First-principles data

crystal & system & functional & remark & energy of the parent bulk crystal relative to the bulk monoclinic (P21/c) phase [meV per cation] \\
\hline
a free-standing (011) film of 5 cation layers cut from polar orthorhombic (Pmn21) HfO2 & indexed on a 3.4 × 5.1 × 3.8 Å cell, with 1 HF taken up on each face per 43 Å² cell, faces named by its polarization as cut & r2SCAN on r2SCAN+rVV10 geometries & not checked against measurements & 125.0 \\
a free-standing (001) film of 3 cation layers cut from polar orthorhombic (Pca21) ZrO2 & polar axis c, bare & r2SCAN+rVV10 & not checked against measurements & 34.8 \\
substrate-free Hf0.5Zr0.5O2 film 8 cation layers thick, cut parallel to the (100) plane of the tetragonal P42/nmc crystal & indices based on a 3.6 × 3.6 × 5.2 Å unit cell, layered Hf/Zr ordering, 3 adsorbed HF per face, 37 Å² surface cell & one-shot HSE06 on r2SCAN+rVV10 orbitals and geometries & not checked against measurements & 125.5 \\